Compound & Space group & Theory & Remark & Bulk modulus [GPa] \\
\hline
AuGaSSe & I212121 & SevenNet-0 (machine-learned potential) & doubtful: it relaxed to a cell whose proportions differ from the given one's by over 8% & 53 \\